Calculated properties

amorphous In-Ga oxide (In:Ga = 1:2), O atom (neighbours Ga at 1.96 Å (which has 5 O), Ga at 1.98 Å (5 O), In at 2.23 Å (5 O), In at 2.29 Å (5 O); 3.21 Å from the defect) at interstitial H (charge -1; as H on metal; nearest metals Ga at 1.8 Å, In at 2.1 Å, In at 2.4 Å, In at 3.3 Å and Ga at 3.5 Å) by LAK ΔSCF on r2SCAN geometries (remark: not checked against measurements; a learned potential made the glass; usually not the lowest form at this charge; includes a lasting rearrangement of the glass; without the cell's charged background, about 0.2 eV higher per unit of positive charge) => core-level O 1s binding-energy shift (relative to its element's mean in the defect-free film) -0.71 eV
bare Re(0001), ordered monolayer of the phosphonic acid C4H11O3P (R-PO(OH)2 → RPO3H* + ½ H2, R = butyl), 4.36 molecules per nm², 2 per cell by BEEF-vdW on rev-vdW-DF2 geometries (remark: this kind of calculation missed its lab check; such changes were mostly too negative) => change in work function on coating -2.45 eV
MgO$_2$Zn in No. 26, P-on-Zn substitution (P$_{\mathrm{Zn}}$), chemically ordered alloy, growth conditions giving the lowest formation energy, Δμ(P) = -1.41 eV, Δμ(Zn) = 0 eV with respect to elemental P and Zn by r2SCAN with HSE06 band edges (remark: the host itself is unstable; the chemical potentials are unsure; an unsure finite-size correction; not checked against measurements) => formation energy with Fermi level at valence band top (charge +3) -5.57 eV, formation energy with Fermi level at valence band top (charge +2) -2.29 eV, formation energy with Fermi level in mid gap 0.23 eV
fluorinated monoclinic HfO2(001), with 7.6 bridging F per nm², C atom (in C5HF6O2; bonded to O and 2 C; one of 2 alike) of reacted hexafluoroacetylacetone (enol) (split into C5HF6O2 (on Hf) and H (on O)), coverage 0.95 per nm² by r2SCAN ΔSCF on r2SCAN+rVV10 geometries (remark: not checked against measurements; one of several forms of this termination; the surface is metastable, as it has a lower form; other products may be lower) => initial-state part of the C 1s shift (relative to C bonded to O and 2 C in gaseous Hhfac, a mean over 2 such atoms) 0.28 eV
InSb (space group F-43m) doped with 2.3×10²⁰ cm⁻³ S occupying 1.56% of the Sb sublattice, regular array of uncharged dopant atoms, r2SCAN+rVV10-optimized cell of the undoped host, spin-orbit effects omitted by DFT (r2SCAN) (remark: not checked against measurements) => number of free electrons per dopant 1
non-crystalline In–Ga–Zn oxide with [In]:[Ga]:[Zn] = 2:1:1, O atom (bonded to 4 In at 2.09 to 2.53 Å), non-defective cell, melt-quench realization 8 by DFT (r2SCAN) (remark: such values missed their lab check; a learned potential made the glass) => quadrupole coupling C_Q of ¹⁷O -3.17 MHz, field-gradient asymmetry η 0.67
adsorbate-free Rh(111) surface, ordered monolayer of the carboxylic acid C11H5F17O2 (R-COOH → RCOO* + ½ H2, R = 1H,1H,2H,2H-perfluorodecyl), molecules packed at 2.3 per nm², 1 to a cell by optB88-vdW on rev-vdW-DF2 geometries (remark: this kind of calculation missed its lab check; such changes were mostly too negative; noisy by about 0.05 eV) => change in work function on coating -0.61 eV
hydrogen loss from adsorbed cyclo[CH$_2$CHCHCH$_2$CHCHCHCH] forming cyclo[CCH$_2$CHCHCHCHCH$_2$CH]* and H* on Al/Cu-terminated θ-CuAl$_2$(101) by rev-vdW-DF2 (remark: not checked against measurements; the surface itself rearranges) => reaction energy (each species adsorbed separately) -0.01 eV
corundum (Al$_2$O$_3$), Hf-on-Al substitution paired with H at an interstitial site (Hf$_{\mathrm{Al}}$–H$_{\mathrm{i}}$), charge +1, spin 1/2, about C1 symmetry, nucleus: O with 1 H at 1.78 Å and 4 Al at 1.89 to 2.01 Å, 1.78 Å from the atom with the most spin by hybrid DFT (HSE06) (remark: this charge is never the stable one) => net p spin on the atom (in its PAW sphere) 0.090 electrons
Si(100)-(2×1)-H with singly H-terminated dimer atoms, reaction Si-H* + FeCp2 → Si-Fe(C5H5)* + CpH (ligand exchange on a hydrogen-ended surface), 1.18 nm² supercell by r2SCAN+rVV10 (remark: not checked against measurements; a spin crossing wasn't calculated; its electronic state is in doubt) => overall barrier (largest rise from any state to a later one, desorption included) 2.20 eV
a-Ga-Zn-O (cation ratio Ga:Zn = 1:1), O atom (bonded to 2 Ga and 1 Zn at 1.82 to 2.05 Å), non-defective cell, melt-quench realization 5 by HSE06 on r2SCAN geometries (remark: such values missed their lab check; a learned potential made the glass) => quadrupole coupling C_Q of ¹⁷O 5.65 MHz
dissociation of adsorbed AlH$_2$I into AlHI* and H* on Al-terminated ZrAl$_3$(110) (D0₂₃ structure) by rev-vdW-DF2 (remark: this method puts whole depositions too far uphill) => reaction energy (each species adsorbed separately) 0.20 eV
β-Si3N4 in P63/m, Hf on Si's site next to a vacancy of N, charge 0, spin 1/2, on the N site with 3 Si at a mean 1.73 Å, about Cs symmetry, nucleus: N with 2 Si at 1.71 Å and 1 Hf at 2.07 Å, 2.07 Å from the atom with the most spin by hybrid DFT (HSE06) => isotropic ¹⁴N hyperfine coupling a 0.89 MHz, axial ¹⁴N hyperfine coupling b (A∥ = a + 2b) 2.42 MHz, net spin on the atom (in its Voronoi cell) 0.052 electrons, net s spin on the atom (in its PAW sphere) 0.001 electrons, net p spin on the atom (in its PAW sphere) 0.027 electrons
zircon-type O$_4$SiZr, N-on-O substitution (N$_{\mathrm{O}}$), spin magnetic moments of 1 and 0 μB in charge states +2 and +1, respectively, metastable in charge state +2 by DD-r2SCAN + one-dimensional multiphonon theory with HSE06 coupling (remark: one charge is never the lowest (negative U); the same atoms are lower as another defect; from an extrapolated curve; such values missed their lab check badly, and real capture can be far faster) => direct multiphonon capture cross-section at 300 K (hole capture at charge +1) 3.7e-18 cm²
antipolar orthorhombic (Pbca) ZrO2 with La on 6.25% of the cation sites and compensating vacancies on 1.56% of the O sites, clamped to the polar phase's (001) plane at -1% biaxial strain, in its own lowest orientation, one quasi-random Zr30La2O63 cell by DFT (PBEsol) (remark: not checked against measurements) => energy relative to the polar Pca21 film -8.8 meV per formula unit
otherwise H-covered Ge(001)-2×1, reaction GeCl3* + H* → GeCl2* + HCl(g) (elimination from an adsorbed fragment; the group's Cl leaves with the other site's H) at neighbouring atoms of two dimers in one row (Ge-GeCl3 and Ge-H), 2.56 nm² cell by r2SCAN+rVV10 => zero-point correction to the activation barrier -0.10 eV
ZnO in the flat-layer P6_3/mmc-type hexagonal structure (planarity imposed), cation sites 4.17% occupied by Y and 2.08% vacant for charge neutrality, zero external stress, random alloy modelled by one Zn$_{45}$Y$_2$O$_{48}$ SQS by DFT (r2SCAN) (remark: not checked against measurements) => energy relative to the wurtzite phase 122.1 meV per formula unit
aqueous [Ca(C2H4O7P2)(H2O)5]²⁻, pentagonal bipyramidal, singlet, ligand bound by 2 phosphoryl O, protonated at alcohol O; ligand, in any protonation state: 1-hydroxyethane-1,1-diphosphonate by ωB97M-V/SMD//B3LYP-D4 with no outer waters => intrinsic atomic orbital charge on Ca 1.76 e, intrinsic atomic orbital charge on the 1-hydroxyethane-1,1-diphosphonate ligand -3.52 e, mean intrinsic atomic orbital charge per water ligand -0.05 e, intrinsic atomic orbital charge on the most positive H 0.427 e
hexagonal InN (P63mc) in which Se substitutes for 2.78% of the N (dopant concentration 8.9×10²⁰ cm⁻³), neutral dopants in a periodic supercell, undoped r2SCAN lattice parameters, without SOC by DFT (r2SCAN) (remark: not checked against measurements) => Fermi level above the conduction band edge (undoped host with as many electrons in rigid bands) 1.582 eV, density of states at the Fermi level (undoped host with as many electrons in rigid bands) 1.7e+21 per eV per cm³
As$_2$GaIn, PKA on the In sublattice, ZB with CuAu ordering, 4 As nearest neighbours, 144-atom cell, 0 K, PKA direction ~3° off [-1-1-1], 67° off the nearest-neighbour bond, straight-line miss distance 2.1 Å at the As atom 4.3 Å ahead, single run at 9.09 eV by r2SCAN molecular dynamics (remark: may be off, as a trajectory didn't conserve energy well) => kinetic energy of the struck atom (at 8.04 fs) 8.69 eV, kinetic energy of the struck atom (at 10.99 fs) 8.45 eV, kinetic energy of the struck atom (at 16.99 fs) 8.01 eV, kinetic energy of the struck atom (at 23.17 fs) 7.55 eV, kinetic energy of the struck atom (at 32.79 fs) 6.89 eV, kinetic energy of the struck atom (at 49.94 fs) 5.65 eV
Ni(CH$_2$CHCH$_2$)$_2$* on Al-terminated NiAl(100) by rev-vdW-DF2 (remark: this method missed its lab check on binding energies) => harmonic free energy of adsorption at 10 Pa (200 °C) -2.30 eV, harmonic free energy of adsorption at 10 Pa (300 °C) -2.00 eV, harmonic free energy of adsorption at 10 Pa (400 °C) -1.71 eV
metal-ferroelectric-metal stack of (001)-oriented P4mm PbZr$_{0.5}$Ti$_{0.5}$O$_3$ and Pd(001) electrodes at zero bias, 17 cation planes thick, ending in PbO, ordered alloy, fcc Pd strained to fit the film, single domain, planes counted from the interface that the polarization points away from by r2SCAN+rVV10 (remark: not checked against measurements; an interface reacted) => density of states at the Fermi level in cation plane 13 0.00020 per eV per cation, density of states at the Fermi level in cation plane 14 0.00079 per eV per cation, density of states at the Fermi level in cation plane 15 0.0043 per eV per cation, density of states at the Fermi level in cation plane 16 0.016 per eV per cation, density of states at the Fermi level in cation plane 17 0.14 per eV per cation
reactant complex of the gas-phase ligand exchange PtH(CH3)(cod) + BH3 → PtH2(cod) + BH2CH3, singlet; cod: 1,5-cyclooctadiene by ωB97X-D3(BJ) => entropy at 298 K and 1 bar relative to the separated reactants -162.7 J/(mol K), Pt-B distance (additional bond between the two reactants) 2.26 Å, Pt-B Mayer bond order (additional bond between the two reactants) 0.29, H-B distance (additional bond between the two reactants) 1.30 Å, H-B Mayer bond order (additional bond between the two reactants) 0.62, total Hirshfeld charge on the first reactant's atoms 0.37 e
amorphous In-Ga-Zn oxide (In:Ga:Zn = 2:3:1), O atom (bonded to 1 In, 1 Ga and 1 Zn at 1.82 to 2.08 Å), defect-free, quenched sample 8 by DFT (r2SCAN) (remark: such values missed their lab check; a learned potential made the glass) => quadrupole coupling C_Q of ¹⁷O 5.46 MHz, field-gradient asymmetry η 0.19
rock salt ZnO with Y on 12.5% of the cation sites and compensating vacancies on 6.25% of the cation sites, stress-free, one quasi-random Zn39Y6O48 cell by r2SCAN+rVV10 => mean Bader charge of Zn 1.32 e, mean Bader charge of Y 2.19 e, mean Bader charge of O -1.35 e
Al(CH3CH(CH2)CH3)(Me-amd) adsorbed on Al/Cu-terminated η2-CuAl(001) (axes b < c < a), Me-amd: N,N'-dimethylacetamidinate by rev-vdW-DF2 => Al-N bond length within the adsorbate 1.97 Å, longest C-N bond length within the adsorbate 1.55 Å
bare AlN(11-20), reaction GaCl3(g) → GaCl2* + Cl* (dissociative adsorption; GaCl2 goes to the Al atom and Cl to the N atom) at two bonded surface atoms (bare Al and bare N), cell area 1.07 nm² by r2SCAN+rVV10 (remark: not checked against measurements) => adsorption energy before reaction (negative if bound) -3.59 eV
SiO2 on Si0.75Ge0.25(001) strained to Si, Si atom (bonded to 1 H at 1.48 Å, 2 O at 1.63 to 1.64 Å and 1 Si at 2.36 Å; bonded to the added H; 0.1 Å into the Si0.75Ge0.25 from the interface) at interstitial H (charge 0; spin moment 1 μB; 0.9 Å into the amorphous SiO2 from the interface) in a stack by HSE06 ΔSCF (remark: atoms' shifts narrowly missed their lab check; one small model of the interface; the alloy is an ordered stand-in; the mean of any spin-split line; the frozen core made Si's shifts 12% too large in test molecules) => core-level Si 2p binding-energy shift (relative to the same atom without the defect) 0.21 eV
the reaction MoOCl4* → MoCl4* + O* on Si-terminated Mo3Si(110) precovered with 5.9 CH3 per nm², 1.35 nm² cell by harmonic transition-state theory on RPBE//rev-vdW-DF2 (remark: the layer rearranges into a higher form than its reference, and a lower one may exist; may be too fast, as any rise to the separated fragments isn't counted; the reactant is unbound in this method, so this means little) => log10 of the forward rate constant in s⁻¹ (200 °C) 1.9, log10 of the forward rate constant in s⁻¹ (300 °C) 3.7, log10 of the forward rate constant in s⁻¹ (400 °C) 5.0
zinc-blende CdS in F-43m, interstitial Ni, in the growth that favours it most, with chemical potentials relative to the elements of 0 eV for Ni by r2SCAN with HSE06 band edges (remark: a lower state may be missing; an unsure finite-size correction; not checked against measurements) => formation energy with Fermi level at valence band top (charge +3) -0.28 eV
Pt substituting for Ti in amorphous Ti$_{42}$Si$_8$N$_{50}$, unweighted average over sites by PBEsol on r2SCAN geometries (remark: not checked against measurements; a learned potential made the glass; some hops don't start from their lowest state; other atoms move most in some hops; some hops differ from the host atom's; only 2 sites gave a value; sites were chosen for an easy hop of the host's atom) => activation energy of the vacancy hop relative to Ti's own (barrier difference less binding) 0.03 eV
non-crystalline In–Ga–Zn oxide with [In]:[Ga]:[Zn] = 1:3:2, O atom (bonded to 1 In and 2 Ga; 2.64 Å from the defect) at interstitial H (charge -1; as H on metal; nearest metals Zn at 1.6 Å, Ga at 1.9 Å, Ga at 2.7 Å, Zn at 2.7 Å and Zn at 3.6 Å) by DFT (r2SCAN) (remark: not checked against measurements; a learned potential made the glass; usually not the lowest form at this charge; without the cell's charged background, about 0.2 eV higher per unit of positive charge; with the core hole its sign may differ) => initial-state O 1s binding-energy shift (relative to its element's mean in the defect-free film) 0.34 eV, initial-state O 1s binding-energy shift (relative to the same atom without the defect) -0.16 eV